First-principles data

[DFT (r2SCAN)] SrMgAgAl2 (Imm2): resistivity–mean free path product along the worst axis = 15.2 ×10⁻¹⁶ Ω m²
[DFT (r2SCAN)] LaCm2N3 (C2/m): total magnetic moment = 14 μB per formula unit, magnetisation μ0M = 1.62 T, spin polarization at the Fermi level = 81 %
[r2SCAN+rVV10] Ca5Ga2Sb6 (Pbam): mean Ca Bader volume = 14.9 Å3, mean Ga Bader volume = 20.7 Å3, mean Sb Bader volume = 42.9 Å3
[DFT (r2SCAN)] CuSn(SO4)2 (P-1): energy above the convex hull = 81 meV per atom, atomization energy per atom = 4.27 eV/atom, mass density = 4.36 g/cm³, formation enthalpy with spin-orbit coupling = -1.283 eV/atom
[DFT (r2SCAN)] Sr2Au6SnSi (Pmmn): nearest-neighbour Au–Si distance = 2.35 Å, nearest-neighbour Au–Sn distance = 2.64 Å, nearest-neighbour Sr–Si distance = 3.35 Å
[r2SCAN+rVV10] Ga2PaBr6 (R-3): magnitude of e²qQ/h at the Br site = 30.8 MHz, Br NQR frequency ν_NQR (highest line) = 17.1 MHz
[DFT (r2SCAN)] TlBa2SbO6 (Fm-3m): occupation n_5s per Sb atom = 0.7, barycentre of the filled part of the Sb 5s band referenced to the valence band edge Ev = -7.49 eV, occupation n_5p per Sb atom = 1.1, barycentre of the filled part of the Sb 5p band referenced to the valence band edge Ev = -4.13 eV, occupation n_2p per O atom = 5.2, barycentre of the filled part of the O 2p band referenced to the valence band edge Ev = -1.62 eV
[DFT (r2SCAN)] vaterite-type YBO3 (C2/c): nearest-neighbour B–O distance = 1.44 Å, nearest-neighbour Y–O distance = 2.24 Å
[DFT (r2SCAN)] TiV2Mo3B4 (Amm2): CIE L* = 79, CIELAB red-green coordinate a* = 1, CIELAB b* (+ yellow, − blue) = 3, chroma C* = 3
[DFT (r2SCAN)] MgNi3Si6 (R-3m): bare conduction-electron plasma energy Ep = 5.31 eV, lowest unscreened intraband plasma energy over electric-field directions = 4.59 eV, first (lowest) plasmon energy = 19.21 eV, αs (opaque sample) = 48 %, visible light transmission (VLT) through a 10 nm film = 28 %, width of the hyperbolic region = 0.00 eV
[r2SCAN+rVV10] Na3AgBr4 (Pm-3m): conduction-band density-of-states effective mass = 0.29 m_0, effective density of states at the conduction band edge at 300 K = 3.8e+18 per cm³, energy difference between the first and second conduction bands = 2.32 eV, mh = 0.69 m_0, mh* (DOS) = 4.2 m_0, NV (300 K) = 2.2e+20 per cm³
[DFT (r2SCAN)] Ca2TaPt3Ge4 (P-4m2): mean Ca Bader volume = 13.5 Å3, mean Ta Bader volume = 16.7 Å3, mean Pt Bader volume = 25.1 Å3, mean Ge Bader volume = 17.9 Å3
[DFT (r2SCAN)] CaRhZn2Ga (Imm2): shear modulus G = 23.4 GPa, Young's modulus E = 64.0 GPa, transverse contraction ratio = 0.37, mass density = 6.37 g/cm³, inverse volume compressibility = 77.4 GPa, Ranganathan–Ostoja-Starzewski anisotropy index = 2.1
[DFT (r2SCAN)] TiMo5 (Cmmm): nearest-neighbour Mo–Mo distance = 2.69 Å, nearest-neighbour Ti–Mo distance = 2.73 Å
[r2SCAN shifted to the HSE06 gap] Na4IrSbO6 (C2): n(589 nm, E ⊥ ab) = 1.88, refractive index at 589 nm for light polarized along b = 2.06, refractive index na at 589 nm = 2.07
[r2SCAN+rVV10] Cu2IBr3 (Pm): nearest-neighbour Cu–Br distance = 2.42 Å, nearest-neighbour Cu–I distance = 2.58 Å
[DFT (r2SCAN)] WMoB2 (I-4m2): resistivity–mean free path product along the worst axis = 14.6 ×10⁻¹⁶ Ω m²
[DFT (r2SCAN)] SrCuAtO6 (P312): volume per atom = 14.4 Å³ per atom
[DFT (r2SCAN)] ThCr2Ge2 (I4/mmm): resistivity–mean free path product along the worst axis = 38.3 ×10⁻¹⁶ Ω m²
[DFT (r2SCAN)] La2YAu2Zn2Si4 (Immm): CIE L* = 74, CIELAB red-green coordinate a* = 1, CIELAB b* (+ yellow, − blue) = -2, chroma C* = 2
[r2SCAN+rVV10] HgZrI2 (R3m): me* (∥ ab) = 0.63 m_0, electron mass parallel to the c-axis = 0.44 m_0
[DFT (r2SCAN)] K3CrRh2Se6 (C2/m): energy above the convex hull = 12 meV per atom, atomization energy per atom = 3.62 eV/atom, mass density = 5.09 g/cm³
[DFT (r2SCAN)] TiAuIn (F-43m): volume per atom = 20.7 Å³ per atom
[r2SCAN+SOC] Zn(NH3)2(NH2)Br (P21/c): valence-band spin splitting = 0.00 meV, α (VB spin splitting) = 0.00 eV Å, conduction-band spin splitting = 0.00 meV, spin-splitting coefficient α for conduction electrons = 0.00 eV Å
[DFT (r2SCAN)] Pd2AgBi2 (Immm): bare conduction-electron plasma energy Ep = 5.18 eV, lowest unscreened intraband plasma energy over electric-field directions = 4.33 eV, first (lowest) plasmon energy = 12.14 eV, plasmonic figure of merit −ε′/ε″ at 633 nm = 0.40, αs (opaque sample) = 36 %, visible light transmission (VLT) through a 10 nm film = 25 %
[DFT (r2SCAN)] RuPd2Pt8 (C2/m): magnetic moment = 0.46 μB per atom
[r2SCAN+U+rVV10] TiVI6 (P-31m): main component Vzz of the EFG tensor at Ti = -1.26 ×10²¹ V/m², quadrupole asymmetry parameter for titanium = 0.00, magnitude of e²qQ/h at the Ti site = 7.50 MHz, Ti NQR frequency ν_NQR (highest line) = 1.61 MHz, main component Vzz of the EFG tensor at V = 0.48 ×10²¹ V/m², quadrupole asymmetry parameter for vanadium = 0.00
[DFT (r2SCAN)] K2Tl2MnO6 (C2/m): average net Bader charge per K atom = 0.85 e, average net Bader charge per Tl atom = 1.52 e, average net Bader charge per Mn atom = 1.98 e, average net Bader charge per O atom = -1.12 e
[DFT (r2SCAN)] Cs4KLiGa2F12 (R-3m): incompressibility = 36 GPa
[DFT (r2SCAN)] Zr4Nb2Al3C3 (C2/c): DOS at the Fermi level = 0.35 per eV per atom
[r2SCAN+U] Mg2CrSbO6 (P21/m): occupation n_2p per O atom = 5.2, barycentre of the filled part of the O 2p band referenced to the valence band edge Ev = -3.56 eV
[DFT (r2SCAN)] Sr3Pd4Al4 (Immm): resistivity–mean free path product along the worst axis = 31.6 ×10⁻¹⁶ Ω m²